Calculated properties

amorphous SiO$_{2}$ with 4.1 OH groups per square nanometer, reaction O-H* + O-Fe(iPr-amd)* → (O)2Fe* + HiPr-amd (later ligand exchange; following O-H* + Fe(iPr-amd)2 → O-Fe(iPr-amd)* + HiPr-amd; the grafted Fe is bonded to one O of the surface; iPr-amd = N,N'-diisopropylacetamidinato), periodic surface cell, 1.45 nm² by ωB97M-V//r2SCAN+rVV10 (remark: not checked against measurements; may be largely strain; one patch of a glass that a learned potential made) -> overall reaction energy, products separated 1.39 eV, reaction energy to the adsorbed products, before desorption -1.00 eV, energy needed to release the adsorbed product into the gas phase 2.40 eV
the reaction Al(C2H5)3I* → Al(C2H5)2I* + C2H5* on Al-terminated D023-ZrAl3(110) by harmonic transition-state theory on r2SCAN+rVV10//rev-vdW-DF2 (remark: the same calculation in rev-vdW-DF2 missed its lab check on barriers; an earlier saddle may be higher; a reactant or product has no intact minimum) -> log10(k$_{1}$/s⁻¹), forward step, T = 200 °C 7.1, log10(k$_{1}$/s⁻¹), forward step, T = 300 °C 8.0, log10(k$_{1}$/s⁻¹), forward step, T = 400 °C 8.6
F-43m InAs containing 2.8×10²⁰ cm⁻³ of Pb_In defects (1.56% of In sites), ordered neutral dopants, r2SCAN+rVV10 lattice parameters of the pristine host, spin-orbit coupling neglected by LAK on r2SCAN geometries (remark: the same calculation in HSE06 missed its lab check; dopant states pin the Fermi level, so the carrier count is an estimate) -> calculated dopant-induced band-gap change ΔE$_{g}$ between host-derived band edges -0.124 eV
alpha-Al2O3 (R-3c), Hf on Al's site next to interstitial O, charge +2, spin 1/2, about C1 symmetry, nucleus: O with 4 Al at 1.88 to 2.08 Å and 1 O at 2.16 Å, 2.16 Å from the atom with the most spin by DD-PBE0 on HSE06 geometries -> isotropic part of the ¹⁷O hyperfine tensor -44.3 MHz, ¹⁷O anisotropic HFCC A$_{aniso}$ (A∥ = A$_{iso}$ + 2A_aniso) -41.1 MHz, ¹⁷O quadrupolar coupling constant C$_{Q}$ -1.81 MHz, net unpaired spin inside the atomic Voronoi polyhedron 0.237 electrons
W on Ga's site near the interface of amorphous HfO2 on amorphous InGa3Zn2O8, 0.9 Å into the amorphous InGa3Zn2O8 from interface 2, at a site bonded to 4 O by HSE06 (remark: one site in one model; shallow levels aren't counted; includes a wider rearrangement of the stack) -> energetically favored charge state with the Fermi level at the top of the valence band of amorphous InGa$_{3}$Zn$_{2}$O$_{8}$ 3 e, stable defect charge for the Fermi level at the bottom of the conduction band of amorphous InGa$_{3}$Zn$_{2}$O$_{8}$ 2 e
pristine RuO$_{2}$(110), ordered monolayer of the sulfonic acid C6H6O3S (R-SO3H → RSO3* + H*, R = phenyl, H* on a surface anion), coverage 2.55 molecules nm⁻², 1 per surface cell by optB88-vdW on rev-vdW-DF2 geometries (remark: not checked against measurements; r2SCAN+rVV10's magnetism here may be an artefact; without spin, though the layer may be magnetic) -> reaction energy per molecule relative to the uncoated surface and gas-phase molecules (negative = favorable) -3.63 eV
Aurivillius-phase SrBi$_{2}$Ta$_{2}$O$_{9}$ (Cmc2$_{1}$, #36), substitutional Ga on the Ta site (Ga$_\text{Ta}$), Δμ$_{i}$ = 0 for all elements, relative to the elemental phases by rev-vdW-DF2 with HSE06 band edges (remark: not checked against measurements) -> defect formation enthalpy with the Fermi energy at midgap 5.86 eV, thermodynamically stable charge state at E$_{F}$ = E$_{VBM}$ + E$_{g}$/2 -2 e
bare WC(0001), ending in W, ordered monolayer of the carboxylic acid C11H5F17O2 (R-COOH → RCOO* + ½ H2, R = 1H,1H,2H,2H-perfluorodecyl), coverage 2.73 molecules nm⁻², 1 per surface cell by r2SCAN+rVV10 on rev-vdW-DF2 geometries (remark: not checked against measurements) -> bare-surface work function Φ$_{0}$ 5.15 eV
Si (P6$_{3}$/mmc, #194), cleavage fracture on (0001) planes, lonsdaleite structure, fracture between atomic layers separated by 2.37 Å by r2SCAN -> cohesive stress at a rigid separation of 1.4 Å 15.4 GPa, cohesive stress at a rigid separation of 1.9 Å 4.78 GPa, cohesive stress at a rigid separation of 2.6 Å 1.22 GPa, cohesive stress at a rigid separation of 3.6 Å 0.18 GPa
amorphous InGaZnO$_{4}$ slab bearing 6.9 OH per square nanometer of surface, band of the Ga-O stretch of OH bonded to Ga (the lower in wavenumber of 2 such; one mode per cell) at the reacting site after the step O-H* + O-AlMe2* → (O)2AlMe* + CH4 (earlier: AlMe3 monomer binds at O-H and loses Me as CH4), supercell cross-section 1.2 nm² by rev-vdW-DF2 (remark: not checked against measurements; one small patch, and a learned potential made the glass; the product may have lower forms) -> integrated IR absorption intensity per cell, polarised along the surface normal 8.1 km/mol
(CH3)2NNH2* → CH3N(CH2)NH2* + H* on Ru(0001) at a precoverage of 1.3 COD per nm², 1.59 nm² cell, cod: 1,5-cyclooctadiene by r2SCAN+rVV10//rev-vdW-DF2 (remark: the same calculation in rev-vdW-DF2 missed its lab check on clean surfaces' barriers; any barrier to entering the layer is left out) -> energy of the activated complex relative to the reactant in the gas phase -1.00 eV
bilayer of SnSSe (S-Sn-Se from the bottom) midway between AbC AbC and AbC BcA stacking, registry given bottom first, anions in caps by optB86b-vdW (remark: not checked against measurements; sensitive to the choice of valence shells) -> interlayer sliding energy measured from the AbC AbC registry 29.81 meV per unit cell, van der Waals gap (distance between facing atomic planes) 3.132 Å
amorphous In-Ga oxide (In:Ga = 1:1), O atom (neighbours Ga at 1.88 Å (which has 4 O), In at 2.08 Å (4 O), In at 2.13 Å (4 O); 2.35 Å from the defect) at an O vacancy (charge 0; the missing O was bonded to 3 In and 1 Ga; nearest metals In at 1.6 Å, In at 2.0 Å, Ga at 2.4 Å, In at 2.4 Å and In at 3.7 Å) by r2SCAN ΔSCF (remark: not checked against measurements; a learned potential made the glass) -> O 1s XPS binding energy shift vs. the mean over O atoms in the defect-free film -0.10 eV
CH2CCN* → CH2CC* + N* step on a θ-CuAl2(101) slab with mixed Al/Cu termination by harmonic transition-state theory on rev-vdW-DF2 (remark: this method missed its lab check on barriers) -> log10(k$_{1}$/s⁻¹), forward step, T = 200 °C 4.7, log10(k$_{1}$/s⁻¹), forward step, T = 300 °C 6.1, log10(k$_{1}$/s⁻¹), forward step, T = 400 °C 7.0
Mo(110), with half a layer of O in threefold hollows (2×1), surface Mo atom (bonded to O and 10 Mo, and to 2 F of the adsorbate; 1.1 Å below the adsorbate-free surface's top heavy atom) beside reacted ClF3 (split into Cl (on Mo) and 3 × F (on Mo)), coverage 0.89 per nm² by RPBE ΔSCF on r2SCAN+rVV10 geometries (remark: its lab check passed, but had no case like this; other products may be lower) -> BE(Mo 3d5/2) relative to the Fermi edge with single-line experimental calibration 228.50 eV, Mo 3d5/2 core-level shift with respect to the substrate line 0.60 eV
antipolar o-ZrO$_{2}$ (Pbca) with Sn substituted at 6.25% of the cation sites, in-plane lattice fixed to the polar phase's (001) plane at +2% biaxial strain, most stable orientation of this phase, one Zr$_{30}$Sn$_{2}$O$_{64}$ special quasirandom structure by LDA (remark: not checked against measurements) -> energy above the polar Pca2_1 film -17.0 meV per formula unit
substitutional Co on Al sites at the RuAl(110)/3C-SiC(111) interface (Si-terminated SiC), minimum-energy site, areal solute density 1/1.64 nm⁻², commensurate 13:20 surface cells, θ = 16.1°, ε(SiC) = 0.8%, -1.3% by r2SCAN (remark: an idealized interface, with no sites tried inside the SiC) -> distance between the cobalt solute and its closest silicon neighbor 2.34 Å, distance between the cobalt solute and its closest ruthenium neighbor 2.46 Å, distance between the cobalt solute and its closest aluminum neighbor 2.89 Å, Bader charge on the Co solute atom 0.01 e, on-site moment of the Co solute by Hirshfeld population analysis 1.82 μ_B, Voronoi atomic volume of segregated Co 13.2 Å³
bare monoclinic HfO2(-111), F atom (bonded to B, and to Hf of the surface; one of 2 alike) of intact adsorbed BF3, coverage 0.76 per nm² by PBEsol ΔSCF on r2SCAN+rVV10 geometries (remark: not checked against measurements) -> E$_{B}$(F 1s) − E$_{B}$(F 1s, F bonded to B in BF$_{3}$ gas) -3.41 eV
amorphous multicomponent oxide with In, Ga and Zn cations in a mole ratio of 10:1:1, 105 O atoms, quenched structure 7, no defects by r2SCAN (remark: not checked against measurements; a learned potential made the glass) -> average initial-state O 1s binding energy shift of the 13 atoms bonded to 2 In and 1 Ga, relative to the average over all O atoms -0.04 eV, mean O 1s core-level binding-energy shift for the 4 sites with 2 In, 1 Ga and 1 Zn nearest neighbors (initial state, relative to the mean of all O sites) 0.59 eV, average initial-state chemical shift in O 1s binding energy for the 25 sites that are 3-fold coordinated by indium, referenced to the mean over all oxygen sites -0.28 eV, average initial-state O 1s binding energy shift of the 7 atoms bonded to 3 In and 1 Ga, relative to the average over all O atoms 0.17 eV, average initial-state O 1s binding energy shift of the 15 atoms bonded to 3 In and 1 Zn, relative to the average over all O atoms 0.16 eV, average initial-state chemical shift in O 1s binding energy for the 36 sites that are 4-fold coordinated by indium, referenced to the mean over all oxygen sites 0.06 eV
gaseous GaH2Cl, name: chlorodihydridogallium by binary-encounter-Bethe (BEB) theory on Hartree-Fock orbitals with an ωB97M-V threshold (remark: this method missed its lab check) -> maximum total electron-impact ionization cross section 6.94 Å²
adsorbate-free hexagonal-phase La$_{2}$O$_{3}$(0001), ordered monolayer of the amine C12H27N (R-NH2 → RNH2*, R = dodecyl), coverage 3.74 molecules nm⁻², 2 per surface cell by r2SCAN+rVV10 on rev-vdW-DF2 geometries (remark: this kind of calculation missed its lab check; such changes were mostly too negative) -> Φ$_{coated}$ − Φ$_{uncoated}$ (step in E$_{vac}$ at zero band bending) -1.11 eV
the reaction MoO2Cl2* → MoOCl2* + O* on Si-terminated tetragonal MoSi2(112) precovered with 4.0 N(CH3)2 per nm², 1.24 nm² cell by rev-vdW-DF2 (remark: this method missed its lab check on clean surfaces' barriers; the surface itself rearranges; any barrier to entering the layer is left out) -> energy of the activated complex relative to the reactant in the gas phase -2.38 eV
added Ta atom in a-SiCN:H (H content 39 at.%), charge q = +3, E$_{F}$ − E$_{VBM}$ = E$_{g}$/2, mean of the per-cell minimum-energy sites by r2SCAN (remark: not checked against measurements; the glass is a bond-switching model; an electronic state is unsure; the glass settled further in some cells) -> heat of solution relative to bulk Ta 6.05 eV, dissolution energy with respect to a free Ta atom -1.87 eV
NiSi (Pnma, #62), Pt-N complex (substitutional Pt and off-center substitutional N on two Ni sites), MnP structure, supercell of 96 lattice sites, interatomic distance 3.45 Å, site-to-site distance 3.34 Å, 1 shared host neighbour(s), N bonded to 3 Si and 1 Ni by r2SCAN (remark: not checked against measurements; may include binding to the vacancy beside N) -> pair binding energy (positive when binding is favorable) 0.136 eV